| compound | space group | case | theory | remark | result |
|---|---|---|---|---|---|
| monoclinic HfO2 | P21/c | Ba on Hf's site next to Ba on Hf's site, charge -1, spin 1/2, about C1 symmetry, nucleus: O with 1 O at 2.01 Å, 2 Hf at 2.01 to 2.32 Å and 2 Ba at 2.45 to 2.57 Å, part of the defect and with the most spin | r²SCAN on HSE06 geometries | this charge is never the stable one | quadrupole coupling eQVzz/h of ¹⁷O -7.85 MHz; net spin on the atom (in its Voronoi cell) 0.519 electrons |
| gaseous HfCp2Br | - | name: bromobis(cyclopentadienyl)hafnium | binary-encounter-Bethe (BEB) theory on G0W0 levels//ωB97X-D3(BJ) | not checked against measurements | total electron-impact ionization cross section at 50 eV 33.0 Å²; total electron-impact ionization cross section at 70 eV 34.0 Å²; total electron-impact ionization cross section at 100 eV 32.4 Å²; total electron-impact ionization cross section at 200 eV 25.0 Å²; total electron-impact ionization cross section at 500 eV 14.4 Å²; total electron-impact ionization cross section at 1000 eV 8.67 Å² |
| diamond cubic Si | - | gallium–gold defect pair (Ga_Si–Au_Si), spin-1/2 center with charge -1, near-Cs symmetry | PBEsol on HSE06 geometries | - | net spin on all the Au atoms 0.15 electrons; net spin on all the Ga atoms 0.01 electrons; net spin on all the Si atoms 0.83 electrons |
| InN:Si (P6_3mc, N_Si = 4.5×10²⁰ cm⁻³, substitutional on 1.39% of the In sublattice) | - | periodically repeated neutral dopants, lattice constants fixed at the undoped r2SCAN values, no SOC | TASK on r²SCAN geometries | not checked against measurements | Fermi level above the conduction band edge 1.164 eV |
| β-SiC | - | substitutional tungsten impurity at the silicon site (W_Si), defect charge +1, spin magnetic moment 1 μB | HSE | from a small supercell, whose images affect the defect strongly; the force constants are rough | on-site force constant of W (softest direction) 26.9 eV/Å²; on-site force constant of W (intermediate direction) 26.9 eV/Å²; on-site force constant of W (stiffest direction) 41.2 eV/Å² |
| the aqueous cleavage of the Si-N bond of SiF3-NHSi(OH)3 (a cluster model of silicon nitride) by water | - | 3 further explicit waters, in pure water, associative path | ωB97M-V/SMD//B3LYP-D4 | this method missed its lab check | electronic energy of the reactant complex relative to the separated reactants -44.5 kJ/mol; electronic energy of the first transition state relative to the separated reactants (Si-O forms) -33.8 kJ/mol; electronic energy of the first intermediate relative to the separated reactants (adduct) -48.5 kJ/mol; electronic energy of the second transition state relative to the separated reactants (H transfer) -42.9 kJ/mol; electronic energy of the second intermediate relative to the separated reactants (adduct) -58.9 kJ/mol; electronic energy of the third transition state relative to the separated reactants (H transfer) -40.4 kJ/mol |
| scission of surface-bound CC(O)CO into surface-bound CCO and CO on Ir(100) | - | - | rev-vdW-DF2 | not checked against measurements | reaction energy (each species adsorbed separately) -1.57 eV |
| the aqueous cleavage of the Si-N bond of Si(OH)3-N(CH3)SiH3 (a cluster model of SiCN) by water (helped by H3PO4) | - | 3 further explicit waters, etchant at 1 mol/L, associative path | r²SCAN-D4/SMD//B3LYP-D4 | this method missed its lab check; another of the molecules may react from a side branch more easily; ωB97M-V's Si-N barriers are far below those from measured etch rates | Gibbs energy barrier at 25 °C (largest rise from the reactants or any minimum reached first) 27.2 kJ/mol; log10 of the Eyring rate per bond in s⁻¹ (25 °C, 1 mol/L of etchant) 8.0 |
| gas-phase reaction Si(CH3)3(N(CH3)2) + SiCl(OSiH3)3 → SiCl(CH3)3 + Si(OSiH3)3(N(CH3)2) | - | second reactant: a molecular model of a chloride; surface modeled: silica | transition-state theory with Eckart tunneling on r²SCAN-D4//ωB97X-D3(BJ) | not checked against measurements; part of the path wasn't followed, so the barrier may be higher | log10 of the rate constant in cm³ molecule⁻¹ s⁻¹ (100 °C, high-pressure limit) -33.4; log10 of the rate constant in cm³ molecule⁻¹ s⁻¹ (200 °C, high-pressure limit) -30.2; log10 of the rate constant in cm³ molecule⁻¹ s⁻¹ (300 °C, high-pressure limit) -28.1; log10 of the rate constant in cm³ molecule⁻¹ s⁻¹ (400 °C, high-pressure limit) -26.6 |
| amorphous In-Zn oxide (In:Zn = 1:1) | - | In atom (bonded to 6 O at 2.13 to 2.27 Å), defect-free, quenched sample 6 | r²SCAN | such values missed their lab check, which had only other elements; a learned potential made the glass | quadrupole coupling C_Q of ¹¹⁵In -82 MHz; field-gradient asymmetry η 0.62 |
| am-InGaZnO4 | - | O atom (bonded to 2 Ga and 1 Zn; 3.43 Å from the defect) at an O vacancy with one H 2.7 Å away (charge -1; as H on metal; the missing O was bonded to 1 In and 2 Zn; the metals nearest to the vacant site are Zn at 1.2 Å, Zn at 1.8 Å, In at 2.3 Å, Ga at 2.9 Å and Ga at 2.9 Å) | r²SCAN | not checked against measurements; a learned potential made the glass; metals trap two of the electrons, and in HSE06 such forms are almost never as stable as charge +1; without the cell's charged background, about 0.2 eV higher per unit of positive charge; with the core hole its sign may differ | initial-state O 1s binding-energy shift (relative to its element's mean in the defect-free film) -0.20 eV; initial-state O 1s binding-energy shift (relative to the same atom without the defect) -0.16 eV |
| Mo | Im-3m | Cu-Cl pair (Cu on Mo's site and Cl on Mo's site), 108-site supercell, 2.98 Å apart, on lattice sites 2.73 Å apart, sharing no host neighbours | PBEsol on rescaled r²SCAN geometries | the same calculation in r2SCAN missed its lab check on indium's pairs in Cu and Ag | binding energy (positive if they attract) 0.121 eV |
| β-Ga2O3 | C2/m | substitutional antimony impurity at the gallium site (Sb_Ga), at the Ga site with 6 O neighbors (average distance 2.00 Å), spin moment 1 μB in the +1 charge state and 0 μB in the 0 charge state | r²SCAN + one-dimensional multiphonon theory with HSE06 coupling | one charge is never the lowest (negative U); the host also self-traps holes; other routes probably dominate; such values missed their lab check badly, and real capture can be far faster | direct multiphonon capture cross-section at 300 K (hole capture at charge 0) 3.8e-21 cm² |
| the reaction Mo(PF3)6(g) + 4 SiH2I2(g) → MoSi2(s) + 2 SiI4(g) + 6 PF3(g) + 4 H2(g) | - | - | rev-vdW-DF2 | this method missed its lab check, putting depositions too far uphill | electronic reaction energy 1.25 eV; reaction free energy with each gas at 1 bar (200 °C) -3.86 eV; reaction free energy with each gas at 1 bar (300 °C) -4.81 eV; reaction free energy with each gas at 1 bar (400 °C) -5.76 eV |
| hexagonal GaN | - | rhodium interstitial (Rh_i), charge -1, atom: Ga with 2 N at 1.87 to 1.91 Å and 1 Rh at 2.16 Å, 2.2 Å from the defect | HSE06 ΔSCF on r²SCAN geometries | such values missed their lab check, which had only other elements | core-level Ga 2p binding-energy shift (relative to the perfect crystal) -0.54 eV |
| the aqueous cleavage of the Ge-O bond of Ge(OGeH3)2(OH)-OGeH3 (a cluster model of GeO2) by water | - | 3 further explicit waters, in pure water, an alternative to the lowest path found, associative path | PBE0-D3(BJ)/SMD//B3LYP-D4 | this method missed its lab check | Gibbs energy barrier at 25 °C (largest rise from the reactants or any minimum reached first) 62.3 kJ/mol |
| amorphous In-Zn oxide (In:Zn = 5:1) | - | O atom (bonded to 4 In; 3.80 Å from the defect) at interstitial H (charge +1; as a hydroxyl; nearest metals Zn at 2.4 Å, In at 2.7 Å, In at 2.8 Å, In at 3.0 Å and In at 3.5 Å) | HSE06 on r²SCAN geometries | such values missed their lab check; a learned potential made the glass | quadrupole coupling C_Q of ¹⁷O 2.95 MHz |
| the first intermediate in the aqueous cleavage of the Ge-Ge bond of GeH2(OH)-GeH3 (a cluster model of germanium) by F⁻ with NH4⁺ | - | 3 further explicit waters, etchant at 1 mol/L, its parts already together, associative path; at this point: adduct | B3LYP-D4/C-PCM | - | Ge-Ge distance (bond to the leaving group) 2.431 Å; Ge-F distance (new bond) 2.379 Å; angle between the new bond and the bond to the leaving group 81 degrees |
| the gas-phase abstraction HfI4 + GeH3 → HfI3 + GeH3I | - | - | PBE0-D3(BJ)//ωB97X-D3(BJ) | the same calculation in ωB97M-V missed its lab check on transition metals' reaction enthalpies; strong spin-orbit coupling is left out | reaction enthalpy at 298 K 66.1 kJ/mol |
| monoclinic ZrO2 | P21/c | Ta on Zr's site, charge 0, spin 1/2, about C1 symmetry, nucleus: Zr with 7 O at 2.06 to 2.27 Å, 3.47 Å from the atom with the most spin | HSE | - | net spin on the atom (in its Voronoi cell) 0.011 electrons; net s spin on the atom (in its PAW sphere) 0.001 electrons; net d spin on the atom (in its PAW sphere) 0.008 electrons |
| bond scission in SiH3CH3* to give CH3* and SiH3* on Si-terminated TaSi2(10-12) with a pre-existing I adlayer of 6.5 atoms per nm² | - | simulation cell of 1.53 nm² in the surface plane | r²SCAN+rVV10//rev-vdW-DF2 | the same calculation in rev-vdW-DF2 missed its lab check on clean surfaces' barriers; the barrier may be far too high, as the path may not begin at the reactant's lowest pose; the surface itself rearranges; the search may have missed a lower arrangement of the layer; only an estimate, as no saddle converged; the clean surface's value is doubtful | energy of the transition state less that on the clean surface, both relative to the gas 1.32 eV |
| α-cristobalite SiO2(101) with 4.9 single silanols per nm² | - | band of the O-H stretch of weakly hydrogen-bonded OH bonded to Si (the highest in wavenumber of 3 such; 2 modes per cell) at the reacting site after the step Zr-O-H* + HfCl4 → Zr-O-HfCl3* + HCl (earlier: ZrCl4 binds at O-H and loses Cl as HCl, then H2O replaces the grafted group's Cl with OH, releasing HCl (three times)), 1.6 nm² cell | r²SCAN+rVV10 | such values missed their lab check in r2SCAN+rVV10; the product may have lower forms | harmonic wavenumber (intensity-weighted mean) 3763 cm-1; harmonic wavenumber with D in place of H 2741 cm-1 |
| the aqueous cleavage of the Si-N bond of Si(OH)2F-NHSiH3 (a cluster model of silicon nitride) by two HF | - | 3 further explicit waters, etchant at 1 mol/L, its parts already together, associative path | ωB97M-V/SMD//B3LYP-D4 | this method missed its lab check; ωB97M-V's Si-N barriers are far below those from measured etch rates | gas-phase electronic part of the Gibbs energy barrier at 25 °C -24.0 kJ/mol; continuum solvation part of the Gibbs energy barrier at 25 °C -7.6 kJ/mol; zero-point part of the Gibbs energy barrier at 25 °C 15.7 kJ/mol; thermal enthalpy part of the Gibbs energy barrier at 25 °C -0.7 kJ/mol; entropic (-TΔS) part of the Gibbs energy barrier at 25 °C 56.4 kJ/mol |
| antimonselite (Sb2Se3) | - | substitutional silver impurity at the antimony site (Ag_Sb), Wyckoff position 4c, coordinated by 6 Se at an average distance of 2.95 Å | r²SCAN+rVV10 | the spin is unsure | unpaired electrons (charge +1) 1; local moment on the Ag atom (charge +1, in its PAW sphere) 0.11 μB |
| Ga3AlP4 | P-43m | iron interstitial (Fe_i), ordered alloy | r²SCAN with HSE06 band edges | a lower state may be missing | highest stable charge 2 e; lowest stable charge 0.00 e |
| O interstitial at SiO2/4H-SiC interfaces on the two polar faces | - | 0.3 Å inside 4H-SiC at interface 1 with SiO2 (Si face, (0001)), bonds to 1 C plus 1 Si in the 0 charge state and to 4 Si in the -2 charge state | HISS | one site in one model; one charge is only metastable; its depth differs with its charge; the same calculation in HSE06 missed its lab check | transition level above valence band of 4H-SiC (0/-1) 6.81 eV; transition level above valence band of 4H-SiC (0/-2) 4.06 eV |
| Co(CO)2 on Al/Co-terminated CoAl(110) at an initial Al adatom coverage of 13.2 × 10¹⁴ cm⁻² | - | simulation cell of 0.91 nm² in the surface plane | optB88-vdW//rev-vdW-DF2 | the same calculation in rev-vdW-DF2 missed its lab check on clean surfaces | formation energy (against Co(s), CH4(g), H2O(g) and H2(g)) 1.36 eV |
| pristine Rh(111) | - | Pt atom (in C8H13Pt; bonded to 7 C) of the adsorbed product of the step Pt(MeCp)Me3 → Pt(MeCp)Me2* + Me*, adsorbed at a surface density of 1.01 × 10¹⁴ per cm² | r²SCAN on r²SCAN+rVV10 geometries | the product may have lower forms; a charge-transfer final state, so the main line may lie higher | Bader charge of Pt (with the core hole, counting its charge) 0.35 e; local spin moment of Pt (with the core hole) 0.00 μB; adsorbate's gain of Bader electrons with the core hole (which overstates the charge transfer) 0.99 |
| amorphous multicomponent oxide with In, Ga and Zn cations in a mole ratio of 10:1:1 | - | O atom (bonded to 3 In; 3.57 Å from the defect) at interstitial H (charge -1; as H on metal; nearest metals In at 1.8 Å, In at 2.8 Å, Zn at 2.9 Å, Ga at 3.2 Å and In at 3.2 Å) | r²SCAN | such values missed their lab check; a learned potential made the glass; usually not the lowest form at this charge; includes a lasting rearrangement of the glass; the sign means little, as η is near 1 | quadrupole coupling C_Q of ¹⁷O -4.75 MHz; field-gradient asymmetry η 0.98 |
| zinc-blende GaP | F-43m | oxygen–magnesium defect pair (O_P–Mg_Ga), charge 0, atom: Mg with 1 O at 2.10 Å and 3 P at 2.52 Å, part of the defect | PBEsol ΔSCF on r²SCAN geometries | such values missed their lab check, which had only other elements; one k-point can split like atoms by about 0.3 eV; the frozen core may make Mg's shifts 10 to 20% too large | core-level Mg 2p binding-energy shift (relative to Mg on Ga's site at charge -1) 1.23 eV |
| w-AlN | - | vacancy–yttrium defect pair (V_N–Y_Al), charge 0, spin 1/2, about Cs symmetry, nucleus: N with 4 Al at 1.87 to 1.89 Å, 4.18 Å from the atom with the most spin, mean of 2 alike | r²SCAN on HSE06 geometries | in a test radical the isotropic part was over 25% off the all-electron value | isotropic ¹⁴N hyperfine coupling a 8.87 MHz; axial ¹⁴N hyperfine coupling b (A∥ = a + 2b) 1.11 MHz |
| interstitial H in amorphous In-Si-Zn oxide (In:Si:Zn = 3:1:2) | - | mean over sites | HSE06 (relaxed in HSE06) | a learned potential made the glass; not checked against measurements; in r2SCAN it would probably ionise first at some sites; a larger cell would probably lower r2SCAN's barrier at some sites | lowest single-hop barrier (charge -1, from H on metal to a hydroxyl) 1.03 eV |